MACE-MPA-0 (machine-learned potential) predicts that a substitutional lutetium impurity at the magnesium site (Lu(Mg)) in magnesium metagermanate ilmenite (1 in 8) has a substitutional energy of -1.61 eV. DFT-PBEsol predicts that a neutral Y-on-Al antisite (14-fold site) in LaY4Al5 in P4/mmm (40-atom cell, from the pure elements) has a formation energy E_f of 1.60 eV. DFT (LDA) gives YCaSeS in R3m, no. 160 a density of states within about 0.4 eV of the Fermi energy of 0.348 states/eV per atom. DFT-r2SCAN gives BeBaAsH in P3m1, no. 156 a calculated bandgap energy of 1.80 eV. MS-PBEl gives In2ZnMg5 in C2/m, no. 12 a density of states within about 0.4 eV of the Fermi energy of 0.373 states/eV per atom. DFT-HSE06 gives the (010) surface of CuAlSSe in Cc (11.5 Å film) a calculated bandgap energy of 2.83 eV. r2SCAN+rVV10 gives the (100) surface plane of AlInPAs in Pmn21, no. 31 (4.1 Å film) an E_vac − E_VBM of 5.84 eV. DFT-r2SCAN predicts that Au16Fe2Ti9 in I4/mmm, no. 139 (close pair) (remark: doubtful: the cells may be in different spin or electronic states, so their differences needn't come from the stated change) has a pairwise interaction energy ΔE_int (positive = repulsive) of -0.997 eV.